crystal & system & functional & remark & result \\
\hline
Si(001)-(2×1):Cl surface, apart from the reacting sites & reaction SiCl2(g) → SiCl2* (addition to dangling bonds; the Si atom bridges the two sites) at the two atoms of one dimer (bare Si and bare Si), slab model with a 2.36 nm² lateral cell & transition-state theory on r²SCAN+rVV10 & this method missed its lab check on barriers; a barrierless path may exist; a lower path may exist; the saddle may be that of another motion & log10 k (s⁻¹) for barrier crossing from the adsorbed state, 400 °C 11.6; log10 k (s⁻¹) for barrier crossing from the adsorbed state, 600 °C 11.9; log10 k (s⁻¹) for barrier crossing from the adsorbed state, 800 °C 12.1; log10 k (s⁻¹) for barrier crossing from the adsorbed state, 1000 °C 12.2 \\
Ge-terminated Si(001)-(2×1), clean apart from the reaction site, with Ge as the top atomic layer & reaction In(CH3)2* → InCH3* + CH3* (decomposition of an adsorbed fragment; the group's CH3 moves to a surface Ge atom that is three or more bonds from its site, and its In atom bonds to a surface Ge atom that is two bonds from its site) at the two atoms of one dimer (Ge-In(CH3)2 and Ge-CH3), slab model with a 2.36 nm² lateral cell & transition-state theory on r²SCAN+rVV10 & this method missed its lab check on barriers; a state with two lone dangling bonds may have a lower, spin-polarized form & log10(k/s⁻¹) at 400 °C 11.7; log10(k/s⁻¹) at 600 °C 11.9; log10(k/s⁻¹) at 800 °C 12.0; log10(k/s⁻¹) at 1000 °C 12.1 \\
α-cristobalite SiO$_{2}$(101) with single silanols (one OH per surface Si) at 4.9 per nm² & reaction O-AlMe(OiPr)* + NH3 → O-Al(NH2)(OiPr)* + CH4 (co-reactant's ligand exchange; following O-H* + AlMe2(OiPr) → O-AlMe(OiPr)* + CH4; the grafted Al is bonded to one O and one OH of the surface), slab model with a 1.63 nm² lateral cell & transition-state theory on rev-vdW-DF2//r²SCAN+rVV10 & r2SCAN+rVV10 missed its lab check on barriers & log10 k (s⁻¹) for barrier crossing from the adsorbed state, 300 °C 0.3; log10 k (s⁻¹) for barrier crossing from the adsorbed state, 400 °C 2.2 \\